C24H30CdN4O10S2 (No. 5) by r2SCAN+rVV10 → elastic constant (C46) 1.8 GPa
Cr2TiSe6 (No. 12) by r2SCAN+rVV10 → elastic constant (C44) 20.9 GPa, elastic constant (C55) 23.7 GPa, elastic constant (C66) 15.7 GPa, elastic constant (C15) 9.2 GPa, elastic constant (C25) 0.5 GPa, elastic constant (C35) 16.9 GPa
Zr2CoNiIr2Al2 (No. 115) by r2SCAN → elastic constant (C11) 294 GPa, elastic constant (C12) 115 GPa, elastic constant (C13) 160 GPa, elastic constant (C33) 249 GPa, elastic constant (C44) 85.9 GPa, elastic constant (C66) 42.7 GPa
AgZnNiF6 (No. 15) by r2SCAN+U → elastic constant (C46) -7.3 GPa
HfZr2Ga2 (No. 127) by r2SCAN → elastic constant (C11) 231 GPa, elastic constant (C12) 60.3 GPa, elastic constant (C13) 93.0 GPa, elastic constant (C33) 151 GPa, elastic constant (C44) 101 GPa, elastic constant (C66) 73.5 GPa
CrSnS3 (No. 148) by r2SCAN+rVV10 → elastic constant (C15) 0.9 GPa
SrFe3O(PO4)3 (No. 11) by r2SCAN+U → elastic constant (C44) 37.7 GPa, elastic constant (C55) 36.9 GPa, elastic constant (C66) 52.3 GPa, elastic constant (C15) -16.0 GPa, elastic constant (C25) -6.1 GPa, elastic constant (C35) 0.6 GPa
YScMg2Pd4 (No. 166) by r2SCAN → elastic constant (C11) 150 GPa, elastic constant (C12) 80.1 GPa, elastic constant (C13) 82.1 GPa, elastic constant (C33) 117 GPa, elastic constant (C44) 30.4 GPa, elastic constant (C14) -7.9 GPa